Simulation summary

3-atom W cluster on TiN(111), with a full layer of O in the places of the next N, and H on one O in three, most favorable adsorption geometry found, cluster unreacted with the surface / r2SCAN+rVV10 (remark: this method missed its lab check; rests on an intact structure that is metastable against reacting with the surface; an idealized termination) / per-atom dissociation energy of the supported cluster into isolated adatoms: 1.43 eV / dissociation energy for loss of one atom as an isolated adatom: 2.76 eV / energy per metal atom referenced to the bulk phase of the metal: 4.41 eV / average binding energy per atom of the supported cluster, free-atom reference (positive = bound): 3.94 eV